DFT results

- Ta5Cr (space group Cmmm, #65), (010) surface plane, t_film = 13.6 Å: HSE06 work function 4.93 eV
- YPt4Ge, film, in (001) orientation,, approximately 14 Å thick, indexed in the ordered unit cell, with Lu on the outermost Y sites: PBEsol density of states within about 0.2 eV of the Fermi level 0.407 states/eV per atom
- HfNb2C3 (space group P-3m1, #164), (10-10) surface plane, t_film = 11.0 Å: PBEsol work function 4.21 eV
- BaO8Cl2 (space group Fddd, #70), neutral point defect H_i, 44-atom supercell: HSE06 largest shift of a host atom 0.629 Å